DFT results

* SnCd₂Se₃S (Cm): PBEsol average volume per atom 28.0 Å^3/atom
* V₅Ta₄ (P3̄m1), on the lattice of Ta4Nb5: WC total magnetic moment per atom 0.00 Bohr magnetons per atom